Calculated properties

## 0.5 ML O(3-fold hollow)/Mo(110)-(2×1), surface Mo atom (bonded to O and 10 Mo, and to O and C of the adsorbate; 1.1 Å below the adsorbate-free surface's top heavy atom) beside intact adsorbed MeCHO, at a coverage of 0.89/nm²
r2SCAN ΔSCF on r2SCAN+rVV10 geometries results
BE(Mo 3d5/2) relative to the Fermi edge with single-line experimental calibration: 228.32 eV
Mo 3d5/2 core-level shift with respect to the substrate line: 0.42 eV
initial-state component of the Mo 3d5/2 binding energy shift with respect to the substrate line: 0.50 eV
core-hole screening contribution to the Mo 3d5/2 BE shift relative to the substrate signal: -0.08 eV